Calculated properties

| formula | system | theory | imaginary frequency magnitude [cm^-1] | length of the extra nickel-hydrogen bond connecting the two reaction partners [Å] | Mayer bond order (MBO) of the additional Ni–H bond linking the reactants | length of the extra chlorine-silicon bond connecting the two reaction partners [Å] | Mayer bond order (MBO) of the additional Cl–Si bond linking the reactants | Hirshfeld charge of the first reactant fragment [e] |
|---|---|---|---|---|---|---|---|---|
| activated complex of the gas-phase reaction in which SiHCl₃ silylates NiCl₂ to yield Ni(SiCl₃)Cl and HCl | singlet path | ωB97X-V | 614 | 1.44 | 0.62 | 2.61 | 0.35 | -0.11 |